Relaxed structures from a DFT study of CH3CH(CH3)NCH2 adsorbed on Al-terminated NiAl(100)

They can include metastable forms and reference structures, such as a clean host or a free molecule. Learned potentials proposed many of the starting structures, and made any amorphous part.

A slab (Al48C4H9NNi36), relaxed in rev-vdW-DF2 with the first 48 atoms held:
98
Lattice="10.3862 0 0 -3.9947 9.5872 0 0 0 27.5" pbc="T T F"
Al 1.997 0.4 6
Al 5.992 1.198 6
Al -0.399 1.997 6
Al 3.595 2.796 6
Al 7.59 3.595 6
Al 1.198 4.394 6
Al 5.193 5.193 6
Al -1.198 5.992 6
Al 2.796 6.791 6
Al 6.791 7.59 6
Al 0.399 8.389 6
Al 4.394 9.188 6
Ni 0 0 7.44
Ni 3.995 0.799 7.44
Ni 7.989 1.598 7.44
Ni 1.598 2.397 7.44
Ni 5.593 3.196 7.44
Ni -0.799 3.995 7.44
Ni 3.196 4.794 7.44
Ni 7.19 5.593 7.44
Ni 0.799 6.392 7.44
Ni 4.794 7.19 7.44
Ni -1.598 7.989 7.44
Ni 2.397 8.788 7.44
Al 1.997 0.4 8.881
Al 5.992 1.198 8.881
Al -0.399 1.997 8.881
Al 3.595 2.796 8.881
Al 7.59 3.595 8.881
Al 1.198 4.394 8.881
Al 5.193 5.193 8.881
Al -1.198 5.992 8.881
Al 2.796 6.791 8.881
Al 6.791 7.59 8.881
Al 0.399 8.389 8.881
Al 4.394 9.188 8.881
Ni 0 0 10.321
Ni 3.995 0.799 10.321
Ni 7.989 1.598 10.321
Ni 1.598 2.397 10.321
Ni 5.593 3.196 10.321
Ni -0.799 3.995 10.321
Ni 3.196 4.794 10.321
Ni 7.19 5.593 10.321
Ni 0.799 6.392 10.321
Ni 4.794 7.19 10.321
Ni -1.598 7.989 10.321
Ni 2.397 8.788 10.321
Al 5.22 5.192 11.736
Al 2 0.432 11.776
Al 5.995 1.149 11.812
Al -0.389 2.01 11.775
Al 3.614 2.753 11.77
Al 7.591 3.585 11.777
Al 1.184 4.396 11.75
Al -1.183 6.009 11.753
Al 2.793 6.809 11.77
Al 6.755 7.598 11.757
Al 0.411 8.421 11.807
Al 4.359 9.169 11.796
Ni 3.222 4.762 13.055
Ni 8.03 1.605 13.229
Ni 7.242 5.623 13.158
Ni 0.806 6.388 13.227
Ni -1.657 8.047 13.165
Ni 6.36 9.586 13.207
Ni 1.633 2.462 13.281
Ni 5.59 3.122 13.287
Ni -0.801 4.038 13.287
Ni 4.737 7.172 13.346
Ni 3.973 0.847 13.413
Ni 2.392 8.616 13.478
Al 5.295 5.168 14.486
Al 1.932 0.42 14.621
Al 6.046 1.148 14.636
Al -0.376 2.003 14.624
Al 7.595 3.608 14.623
Al 1.164 4.417 14.618
Al -1.233 6.06 14.608
Al 6.789 7.59 14.605
Al 0.302 8.35 14.64
Al 3.591 2.922 14.724
Al 2.804 6.512 14.71
Al 4.414 9.205 14.653
N 2.217 5.125 16.128
C 3.164 3.989 16.448
H 4.075 4.371 16.948
H 0.905 6.532 16.916
H 2.672 3.31 17.166
C 1.574 5.751 17.331
H -0.022 4.268 17.457
H 3.22 7.151 17.642
C 0.696 4.781 18.118
C 2.607 6.44 18.221
H 1.289 4.019 18.644
H 3.281 5.711 18.695
H 0.118 5.334 18.874
H 2.103 7.003 19.02

A slab (Al48C4H9NNi36), relaxed in rev-vdW-DF2 with the first 48 atoms held:
98
Lattice="10.3862 0 0 -3.9947 9.5872 0 0 0 27.5" pbc="T T F"
Al 1.997 0.4 6
Al 5.992 1.198 6
Al -0.399 1.997 6
Al 3.595 2.796 6
Al 7.59 3.595 6
Al 1.198 4.394 6
Al 5.193 5.193 6
Al -1.198 5.992 6
Al 2.796 6.791 6
Al 6.791 7.59 6
Al 0.399 8.389 6
Al 4.394 9.188 6
Ni 0 0 7.44
Ni 3.995 0.799 7.44
Ni 7.989 1.598 7.44
Ni 1.598 2.397 7.44
Ni 5.593 3.196 7.44
Ni -0.799 3.995 7.44
Ni 3.196 4.794 7.44
Ni 7.19 5.593 7.44
Ni 0.799 6.392 7.44
Ni 4.794 7.19 7.44
Ni -1.598 7.989 7.44
Ni 2.397 8.788 7.44
Al 1.997 0.4 8.881
Al 5.992 1.198 8.881
Al -0.399 1.997 8.881
Al 3.595 2.796 8.881
Al 7.59 3.595 8.881
Al 1.198 4.394 8.881
Al 5.193 5.193 8.881
Al -1.198 5.992 8.881
Al 2.796 6.791 8.881
Al 6.791 7.59 8.881
Al 0.399 8.389 8.881
Al 4.394 9.188 8.881
Ni 0 0 10.321
Ni 3.995 0.799 10.321
Ni 7.989 1.598 10.321
Ni 1.598 2.397 10.321
Ni 5.593 3.196 10.321
Ni -0.799 3.995 10.321
Ni 3.196 4.794 10.321
Ni 7.19 5.593 10.321
Ni 0.799 6.392 10.321
Ni 4.794 7.19 10.321
Ni -1.598 7.989 10.321
Ni 2.397 8.788 10.321
Al -0.428 2.027 11.737
Al 2.028 0.402 11.754
Al 5.981 1.162 11.825
Al 3.603 2.767 11.763
Al 7.575 3.574 11.79
Al 1.191 4.39 11.751
Al 5.199 5.18 11.761
Al -1.2 6.032 11.775
Al 2.803 6.811 11.775
Al 6.803 7.58 11.753
Al 0.429 8.403 11.815
Al 4.367 9.192 11.779
Ni 0.025 0.031 13.055
Ni 1.595 2.381 13.235
Ni 5.565 3.17 13.242
Ni -0.82 4.077 13.187
Ni 3.176 4.753 13.15
Ni 0.851 6.375 13.228
Ni 4.823 7.19 13.21
Ni 7.181 5.598 13.28
Ni -1.615 8.052 13.31
Ni 3.893 0.787 13.373
Ni 7.94 1.531 13.399
Ni 2.536 8.759 13.476
Al -0.419 2.094 14.483
Al 3.56 2.83 14.636
Al 7.581 3.616 14.621
Al 1.198 4.38 14.615
Al 5.152 5.166 14.59
Al -1.168 6.021 14.63
Al 2.86 6.694 14.632
Al 6.785 7.563 14.61
Al 0.427 8.345 14.629
Al 1.851 0.416 14.721
Al 5.918 1.195 14.673
Al 4.663 9.173 14.706
N 6.063 8.602 16.125
C -3.208 9.573 16.445
H 0.385 0.892 16.938
H 4.688 7.26 16.917
H -2.521 9.1 17.168
C 5.454 7.947 17.33
H 6.977 6.389 17.458
H 4.014 9.558 17.638
C 6.445 7.094 18.118
C 4.742 8.965 18.218
H -3.195 7.707 18.646
H 9.449 0.073 18.686
H 5.905 6.504 18.873
H 4.193 8.451 19.02

A slab (Al48C4H9NNi36), relaxed in rev-vdW-DF2 with the first 48 atoms held:
98
Lattice="10.3862 0 0 -3.9947 9.5872 0 0 0 27.5" pbc="T T F"
Al 1.997 0.4 6
Al 5.992 1.198 6
Al -0.399 1.997 6
Al 3.595 2.796 6
Al 7.59 3.595 6
Al 1.198 4.394 6
Al 5.193 5.193 6
Al -1.198 5.992 6
Al 2.796 6.791 6
Al 6.791 7.59 6
Al 0.399 8.389 6
Al 4.394 9.188 6
Ni 0 0 7.44
Ni 3.995 0.799 7.44
Ni 7.989 1.598 7.44
Ni 1.598 2.397 7.44
Ni 5.593 3.196 7.44
Ni -0.799 3.995 7.44
Ni 3.196 4.794 7.44
Ni 7.19 5.593 7.44
Ni 0.799 6.392 7.44
Ni 4.794 7.19 7.44
Ni -1.598 7.989 7.44
Ni 2.397 8.788 7.44
Al 1.997 0.4 8.881
Al 5.992 1.198 8.881
Al -0.399 1.997 8.881
Al 3.595 2.796 8.881
Al 7.59 3.595 8.881
Al 1.198 4.394 8.881
Al 5.193 5.193 8.881
Al -1.198 5.992 8.881
Al 2.796 6.791 8.881
Al 6.791 7.59 8.881
Al 0.399 8.389 8.881
Al 4.394 9.188 8.881
Ni 0 0 10.321
Ni 3.995 0.799 10.321
Ni 7.989 1.598 10.321
Ni 1.598 2.397 10.321
Ni 5.593 3.196 10.321
Ni -0.799 3.995 10.321
Ni 3.196 4.794 10.321
Ni 7.19 5.593 10.321
Ni 0.799 6.392 10.321
Ni 4.794 7.19 10.321
Ni -1.598 7.989 10.321
Ni 2.397 8.788 10.321
Al 7.569 3.599 11.74
Al 1.983 0.375 11.798
Al 6.03 1.192 11.755
Al -0.4 1.981 11.77
Al 3.574 2.781 11.757
Al 1.213 4.391 11.754
Al 5.187 5.202 11.775
Al -1.212 6.022 11.767
Al 2.786 6.778 11.775
Al 6.787 7.641 11.806
Al 0.401 8.354 11.772
Al 4.432 9.211 11.799
Ni 5.548 3.164 13.147
Ni -0.81 4.014 13.076
Ni 4.062 0.738 13.166
Ni 4.751 7.188 13.223
Ni 2.431 8.793 13.199
Ni 1.565 2.409 13.258
Ni 3.181 4.76 13.296
Ni 7.186 5.671 13.277
Ni 0.777 6.318 13.285
Ni 8.041 1.622 13.355
Ni -1.558 7.927 13.379
Ni -0.02 0.202 13.492
Al 7.48 3.63 14.494
Al 2.097 0.416 14.579
Al 5.99 1.201 14.61
Al 3.633 2.733 14.588
Al 5.187 5.184 14.615
Al 2.778 6.794 14.631
Al 6.743 7.656 14.613
Al 0.471 8.365 14.618
Al 1.231 4.368 14.667
Al -1.202 5.881 14.695
Al 4.366 9.167 14.662
Al -0.426 2.293 14.76
N 0.15 3.704 16.205
C -0.795 4.869 16.433
H -1.708 4.501 16.945
H 1.89 1.517 17.036
H -0.31 5.568 17.139
H 0.152 1.143 17.265
H 2.743 3.873 17.387
C 0.989 1.766 17.623
C 0.665 3.253 17.552
H 1.653 5.169 17.945
C 1.859 4.09 18.01
H -0.175 3.431 18.248
H 1.192 1.48 18.667
H 2.117 3.857 19.054

A slab (Al48C4H9NNi36), relaxed in rev-vdW-DF2 with the first 48 atoms held:
98
Lattice="10.3862 0 0 -3.9947 9.5872 0 0 0 27.5" pbc="T T F"
Al 1.997 0.4 6
Al 5.992 1.198 6
Al -0.399 1.997 6
Al 3.595 2.796 6
Al 7.59 3.595 6
Al 1.198 4.394 6
Al 5.193 5.193 6
Al -1.198 5.992 6
Al 2.796 6.791 6
Al 6.791 7.59 6
Al 0.399 8.389 6
Al 4.394 9.188 6
Ni 0 0 7.44
Ni 3.995 0.799 7.44
Ni 7.989 1.598 7.44
Ni 1.598 2.397 7.44
Ni 5.593 3.196 7.44
Ni -0.799 3.995 7.44
Ni 3.196 4.794 7.44
Ni 7.19 5.593 7.44
Ni 0.799 6.392 7.44
Ni 4.794 7.19 7.44
Ni -1.598 7.989 7.44
Ni 2.397 8.788 7.44
Al 1.997 0.4 8.881
Al 5.992 1.198 8.881
Al -0.399 1.997 8.881
Al 3.595 2.796 8.881
Al 7.59 3.595 8.881
Al 1.198 4.394 8.881
Al 5.193 5.193 8.881
Al -1.198 5.992 8.881
Al 2.796 6.791 8.881
Al 6.791 7.59 8.881
Al 0.399 8.389 8.881
Al 4.394 9.188 8.881
Ni 0 0 10.321
Ni 3.995 0.799 10.321
Ni 7.989 1.598 10.321
Ni 1.598 2.397 10.321
Ni 5.593 3.196 10.321
Ni -0.799 3.995 10.321
Ni 3.196 4.794 10.321
Ni 7.19 5.593 10.321
Ni 0.799 6.392 10.321
Ni 4.794 7.19 10.321
Ni -1.598 7.989 10.321
Ni 2.397 8.788 10.321
Al 1.992 0.396 11.781
Al 5.98 1.18 11.767
Al -0.395 2.028 11.769
Al 3.6 2.761 11.769
Al 7.603 3.616 11.767
Al 1.208 4.393 11.778
Al 5.222 5.207 11.769
Al -1.199 5.991 11.77
Al 2.793 6.785 11.778
Al 6.784 7.6 11.776
Al 0.4 8.39 11.768
Al 4.361 9.18 11.771
Ni 10.306 0.053 13.21
Ni 7.983 1.627 13.19
Ni 5.622 3.196 13.205
Ni 3.276 4.739 13.193
Ni 0.753 6.418 13.245
Ni -1.56 7.962 13.237
Ni 3.985 0.719 13.331
Ni 1.6 2.385 13.28
Ni -0.782 4.06 13.305
Ni 7.239 5.629 13.298
Ni 4.779 7.195 13.276
Ni 2.326 8.741 13.324
Al 1.934 0.354 14.607
Al 6.017 1.219 14.571
Al -0.426 2.034 14.62
Al 3.624 2.765 14.598
Al 7.588 3.588 14.616
Al 1.267 4.414 14.589
Al 5.232 5.187 14.617
Al 2.784 6.71 14.596
Al 6.779 7.654 14.586
Al 4.345 9.207 14.608
Al -1.208 5.996 14.756
Al 0.38 8.372 14.794
N 0.004 7.897 16.534
C -0.737 6.637 16.615
H -0.132 5.837 17.099
H 5.504 0.595 17.151
H -1.646 6.76 17.243
H 3.772 0.846 17.509
H 2.593 7.939 17.636
C 4.679 0.313 17.833
C 0.474 8.391 17.832
H 1.624 6.577 18.261
C 1.749 7.669 18.294
H -0.328 8.164 18.566
H 4.958 0.667 18.837
H 2.014 7.951 19.324

A slab (Al48C4H9NNi36), relaxed in rev-vdW-DF2 with the first 48 atoms held:
98
Lattice="10.3862 0 0 -3.9947 9.5872 0 0 0 27.5" pbc="T T F"
Al 1.997 0.4 6
Al 5.992 1.198 6
Al -0.399 1.997 6
Al 3.595 2.796 6
Al 7.59 3.595 6
Al 1.198 4.394 6
Al 5.193 5.193 6
Al -1.198 5.992 6
Al 2.796 6.791 6
Al 6.791 7.59 6
Al 0.399 8.389 6
Al 4.394 9.188 6
Ni 0 0 7.44
Ni 3.995 0.799 7.44
Ni 7.989 1.598 7.44
Ni 1.598 2.397 7.44
Ni 5.593 3.196 7.44
Ni -0.799 3.995 7.44
Ni 3.196 4.794 7.44
Ni 7.19 5.593 7.44
Ni 0.799 6.392 7.44
Ni 4.794 7.19 7.44
Ni -1.598 7.989 7.44
Ni 2.397 8.788 7.44
Al 1.997 0.4 8.881
Al 5.992 1.198 8.881
Al -0.399 1.997 8.881
Al 3.595 2.796 8.881
Al 7.59 3.595 8.881
Al 1.198 4.394 8.881
Al 5.193 5.193 8.881
Al -1.198 5.992 8.881
Al 2.796 6.791 8.881
Al 6.791 7.59 8.881
Al 0.399 8.389 8.881
Al 4.394 9.188 8.881
Ni 0 0 10.321
Ni 3.995 0.799 10.321
Ni 7.989 1.598 10.321
Ni 1.598 2.397 10.321
Ni 5.593 3.196 10.321
Ni -0.799 3.995 10.321
Ni 3.196 4.794 10.321
Ni 7.19 5.593 10.321
Ni 0.799 6.392 10.321
Ni 4.794 7.19 10.321
Ni -1.598 7.989 10.321
Ni 2.397 8.788 10.321
Al 6.806 7.588 11.736
Al 0.418 8.405 11.749
Al 1.964 0.408 11.759
Al 6.007 1.223 11.801
Al -0.432 1.974 11.798
Al 3.597 2.827 11.773
Al 7.596 3.545 11.804
Al 1.21 4.405 11.777
Al 5.205 5.166 11.764
Al -1.191 5.979 11.774
Al 2.779 6.795 11.755
Al 4.391 9.207 11.772
Ni 4.798 7.174 13.076
Ni -1.566 8.012 13.133
Ni 3.936 0.862 13.196
Ni 1.575 2.395 13.198
Ni -0.753 3.993 13.229
Ni 3.218 4.869 13.286
Ni 7.193 5.525 13.265
Ni 0.814 6.412 13.298
Ni 2.421 8.773 13.264
Ni 5.558 3.263 13.367
Ni 6.333 9.562 13.359
Ni 8.026 1.415 13.487
Al 6.896 7.558 14.493
Al 0.352 8.441 14.542
Al 1.993 0.394 14.611
Al 5.919 1.194 14.586
Al 3.535 2.825 14.621
Al 7.636 3.543 14.613
Al 1.222 4.388 14.644
Al -1.197 5.999 14.617
Al -0.356 2.02 14.666
Al 5.199 5.305 14.685
Al 2.763 6.81 14.683
Al 4.403 8.903 14.755
N 3.854 7.479 16.215
C 4.824 6.33 16.422
H 5.755 6.693 16.901
H 6.069 0.037 17.046
H 4.359 5.635 17.148
H 1.271 8.033 17.16
H 8.545 0.246 17.595
C 3.418 7.976 17.57
C 2.063 8.665 17.593
H 3.333 7.076 18.206
H 5.482 8.423 18.167
C 4.488 8.892 18.169
H 1.784 8.886 18.635
H 4.238 9.151 19.209
